DFT results

According to LDA on r²SCAN+rVV10 geometries, a freestanding (210)-oriented brookite (Pbca) TiO₂ film 4 cation layers thick (planes indexed using lattice constants 9.2, 5.4, 5.1 Å, after adsorption of 7 H₂O on each face of the 73 Å² cell) (remark: not checked against measurements; these methods wrongly put other TiO2 phases below rutile) has a ΔE vs. bulk rutile (P42/mnm) + free H₂O at 0 K of -325.0 meV per cation and an E_rel of the parent bulk (ref. bulk rutile, P42/mnm) of -31.7 meV per cation.
According to HSE06 on r²SCAN geometries, an O atom (bonded to 2 In and 1 Ga; 3.38 Å from the defect) at interstitial H (charge -1; as H on metal; nearest metals Ga at 1.6 Å, In at 2.4 Å, In at 3.1 Å, In at 3.3 Å and Ga at 3.6 Å) in amorphous In-Ga-O with In:Ga = 3:1 (remark: such values missed their lab check; a learned potential made the glass; usually not the lowest form at this charge; includes a lasting rearrangement of the glass) has a ¹⁷O quadrupolar coupling constant C_Q of 6.16 MHz.
At the optB88-vdW//rev-vdW-DF2 level, the reaction Hf(NH3)F2* → Hf(NH2)(HF)F* on Hf/N-terminated HfN(100) (remark: this method puts whole depositions too far uphill) shows a reaction energy relative to isolated adsorbed species, without coadsorbate interactions of 1.45 eV.
At the DD-PBE0 on HSE06 geometries level, substitutional selenium on the oxygen site (Se_O) in m-HfO₂ (charge +1, spin 1/2, on the O site with 3 Hf at a mean 2.08 Å, about C1 symmetry, nucleus: O with 4 Hf at 2.13 to 2.32 Å, 2.93 Å from the atom with the most spin) (remark: this charge is never the stable one) shows an a_iso(¹⁷O) of -9.46 MHz, a ¹⁷O anisotropic hfi parameter (A∥ − a)/2 of -2.92 MHz, a ¹⁷O quadrupolar coupling constant C_Q of -1.02 MHz and a Voronoi spin population of the atom of 0.019 electrons.
At the DFT-r2SCAN level, K on Al's site in Ni2Al3 (P-3m1) (the lowest of the inequivalent sites) shows a QTAIM atomic charge q(K) of 0.53 e, a μ(K) of 0 μ_B, a relaxation volume of 16.1 Å³, a minimum K-Ni distance of 2.39 angstrom and a minimum K-Al distance of 2.89 angstrom.
According to r²SCAN on HSE06 geometries, the hydrogen–tungsten complex (Hᵢ–W_Hf) in ordered Hf₀.₅Zr₀.₅O₂ (Pc) (polar orthorhombic phase, Hf and Zr in alternate (001) planes, charge +1, spin 1, about C1 symmetry, nucleus: Hf with 7 O at 2.04 to 2.26 Å, 3.48 Å from the atom with the most spin) has a Voronoi spin population of the atom of 0.005 electrons.
At the RPBE//rev-vdW-DF2 level, Sc(cyclo[CCHCHCHCH]) adsorbed on Al/Sc-terminated Al3Sc(111) precovered with 6.9 Sc per nm² (1.16 nm² cell) (remark: the same calculation in rev-vdW-DF2 missed its lab check on clean surfaces) shows a formation energy E_f with respect to solid scandium and gaseous CH₄ and H₂ of 4.79 eV and a shift in adsorption energy vs. the clean surface (positive if weaker) of -0.71 eV.
At the DFT-HSE06 level, V_O–2F complex near the interface of a-HfO₂ on a-SiO₂ (2.7 Å into the a-HfO₂ from interface 1) (remark: one site in one model) shows a total spin magnetisation in charge state 0 of 0.00 μ_B.
According to PBEsol ΔSCF on r²SCAN+rVV10 geometries, a Cl atom (in BCl2; bonded to B, and to Cu of the surface) of the adsorbed product of the step BCl3 → BCl2* + Cl* on clean Cu(111) (1.14 nm⁻² coverage) (remark: its lab check passed, but had no case like this; the product may have lower forms) has a Cl 2p3/2 BE (vs. E_F, one-point calibration to experiment) of 199.10 eV.
At the ωB97M-V//ωB97X-D3(BJ) level, the reactant complex of the gas-phase oxidative addition Cu(acac) + N2H4 → Cu(acac)(NH2)2 (singlet; acac: acetylacetonate) (remark: not checked against measurements) shows a ΔH(298 K) relative to separated reactants of -118.5 kJ/mol.
At the HISS level, the N-decorated V_O near the interface between HfO₂ and GaN(0001) (0.8 Å deep in a-HfO₂ on Ga-face GaN (0001), interface 1) (remark: one site in one model; a metastable level in HSE06; includes a wider rearrangement of the stack; the same calculation in HSE06 missed its lab check) shows an ε(+1/0) − E_VBM, GaN of 1.37 eV and an ε(0/-1) − E_VBM, GaN of 1.56 eV.
At the r²SCAN+rVV10 level, the reaction GaCl3(g) + NH2* → NH(GaCl2)* + HCl(g) (exchange with a surface group; the two bonds swap partners) at a surface Ga atom on otherwise clean GaN(10-10) (a neighbouring N bears H, 1.32 nm² cell) (remark: not checked against measurements; other bonds change too) shows an E(separated products) − E(separated reactants) of -0.95 eV.
According to HISS, the phosphorus–boron complex (P_Si–B_Si) in α-quartz SiO₂ (P3₂21) (net magnetization 0 μB (q = 0), 1 μB (q = -1), metastable geometry for q = 0) (remark: one charge is never the lowest (negative U); such values missed their lab check) has a vertical photoionisation energy for electron release from charge state -1 of 4.52 eV and a vertical PL energy, valence band hole captured by the defect at q = -1 of 4.46 eV.
According to HSE06 ΔSCF on r²SCAN geometries, the tellurium–carbon complex (Te_As–C_As) in zinc-blende AlAs (charge 0, atom: C with 4 Al at 1.99 to 2.02 Å, part of the defect) (remark: such values missed their lab check; one k-point can split like atoms by about 0.3 eV) has a C 1s XPS chemical shift vs. C on the As site (q = -1) of 0.36 eV.
At the RPBE on r²SCAN geometries level, interstitial tin diffusion in hexagonal TaN (P-62m) (remark: not checked against measurements; may not be converged with the cell's size) shows a solution energy at the highest saddle point, relative to bulk Sn of 14.24 eV.
According to harmonic transition-state theory on RPBE//rev-vdW-DF2, the surface reaction CH₂NH_ads → CH₂_ads + NH_ads on NiAl(100), Al termination has a base-10 logarithm of the forward reaction rate constant in s⁻¹ at 200 °C of -0.2, a base-10 logarithm of the forward reaction rate constant in s⁻¹ at 300 °C of 2.3, a base-10 logarithm of the forward reaction rate constant in s⁻¹ at 400 °C of 4.1, a 300 °C reverse rate constant per site at unit coverages, log10(k/s⁻¹) of -2.5 and a log10 of the reactive sticking coefficient at 300 °C of 0.0.